We ran Boltzmann equation in r2SCAN+U, with Ga's mass set to 27 on delafossite CuGaO2 (R-3m) (temperature: 300, mass of: Ga, mass: 27.0) and found that its orientation-averaged phonon thermal conductivity at 300 K from the Boltzmann transport equation using r²SCAN+U and a modified mass for one element is 37.33 W/(m·K), its phonon thermal conductivity κph in the best heat-conducting direction at 300 K with the mass of one atomic species altered (Boltzmann transport, r2SCAN with a Hubbard U correction) is 47.78 W/(m·K), its smallest principal value of the lattice thermal conductivity tensor at 300 K from the Boltzmann transport equation with r²SCAN+U and a modified mass for one element is 32.10 W/(m·K), its κL,max/κL,min at 300 K with the mass of one element modified (r²SCAN+U, BTE) is 1.49, its isotopically pure κ_lat at 300 K (orientational average, phonon BTE, r²SCAN+U, mass substitution on one element) is 37.98 W/(m·K) and its mean fractional linewidth ⟨Γ/ω⟩ at T = 300 K from the phonon BTE (r2SCAN+U, one element assigned a different mass) is 1.91 %.
When KCuO2 (No. 63) (temperature: 300, mass of: K, mass: 14.0) is calculated with Boltzmann equation in r2SCAN+U, with K's mass set to 14, the orientation-averaged phonon thermal conductivity at 300 K from the Boltzmann transport equation using r²SCAN+U and a modified mass for one element is 7.59 W/(m·K), the phonon thermal conductivity κph in the best heat-conducting direction at 300 K with the mass of one atomic species altered (Boltzmann transport, r2SCAN with a Hubbard U correction) is 16.47 W/(m·K), the smallest principal value of the lattice thermal conductivity tensor at 300 K from the Boltzmann transport equation with r²SCAN+U and a modified mass for one element is 2.46 W/(m·K), the κL,max/κL,min at 300 K with the mass of one element modified (r²SCAN+U, BTE) is 6.69, the isotopically pure κ_lat at 300 K (orientational average, phonon BTE, r²SCAN+U, mass substitution on one element) is 7.65 W/(m·K) and the mean fractional linewidth ⟨Γ/ω⟩ at T = 300 K from the phonon BTE (r2SCAN+U, one element assigned a different mass) is 2.59 %.